Calculated properties

[r²SCAN] Ca3RhGa3Ge2 (P-62m): mean net atomic charge of Ca from Bader analysis = 1.34 e, mean net atomic charge of Rh from Bader analysis = -1.18 e, mean net atomic charge of Ga from Bader analysis = -0.06 e, mean net atomic charge of Ge from Bader analysis = -1.32 e
[r²SCAN] MgZrZnAl (Pmmm, orthorhombic): mean net atomic charge of Mg from Bader analysis = 1.49 e, mean net atomic charge of Zr from Bader analysis = 0.81 e, mean net atomic charge of Zn from Bader analysis = -1.26 e, mean net atomic charge of Al from Bader analysis = -1.04 e